Computed values

| Compound | System | Functional | Remark | High-frequency dielectric constant perpendicular to the c axis | Electronic dielectric constant along [0001] |
|---|---|---|---|---|---|
| GaN (wurtzite), Zn content 8.33% and Zr content 8.33% of cation sites | (0001) thin film under -2% biaxial strain, one quasirandom Ga40Zn4Zr4N48 supercell | r2SCAN | the same calculation in r2SCAN+rVV10 missed its lab check | 5.63 | 5.98 |
| gallium-doped wurtzite Al0.75Sc0.25N (8.33% of cation sites) | relaxed lattice parameters and positions (zero stress), one Al32Sc12Ga4N48 SQS, no configurational averaging | PBEsol | the same calculation in r2SCAN+rVV10 missed its lab check | 5.30 | 5.57 |
| AlN (wurtzite), Li content 2.08% and Ti content 4.17% of cation sites | relaxed lattice parameters and positions (zero stress), one Al45Ti2LiN48 SQS, no configurational averaging | PBEsol | the same calculation in r2SCAN+rVV10 missed its lab check | 4.76 | 5.05 |
| wurtzite-type Zn0.67Mg0.33O substituted with lithium on 4.17% of the cation sites and compensating oxygen vacancies on 2.08% of the oxygen sites | relaxed lattice parameters and positions (zero stress), one Zn30Mg16Li2O47 SQS, no configurational averaging | LDA | the same calculation in r2SCAN+rVV10 missed its lab check | 3.92 | 4.00 |
| wurtzite AlN with a Sc cation site fraction of 41.7% and every dopant column along c fully occupied | σ = 0, Al28Sc20N48 supercell | LDA | the same calculation in r2SCAN+rVV10 missed its lab check | 5.61 | 5.92 |
| AlN (wurtzite), Ga content 4.17% and Y content 4.17% of cation sites | relaxed lattice parameters and positions (zero stress), one Al44Ga2Y2N48 SQS, no configurational averaging | r2SCAN | the same calculation in r2SCAN+rVV10 missed its lab check | 4.36 | 4.52 |
| lanthanum-doped wurtzite Al0.67Sc0.33N (2.08% of cation sites) | relaxed lattice parameters and positions (zero stress), one Al31Sc16LaN48 SQS, no configurational averaging | HSE06 | the same calculation in r2SCAN+rVV10 missed its lab check | 4.85 | 5.03 |
| GaN (wurtzite), Zn content 4.17% and Zr content 4.17% of cation sites | relaxed lattice parameters and positions (zero stress), one Ga44Zn2Zr2N48 SQS, no configurational averaging | r2SCAN | the same calculation in r2SCAN+rVV10 missed its lab check | 5.53 | 5.72 |